Simulation summary

SrCo2Ga3 in Cmcm, Fe substituting for Co, 1 in 8 | r2SCAN+rVV10 | spin polarisation near the Fermi level: -24.23 % | largest spin moment on one atom: 2.624 μB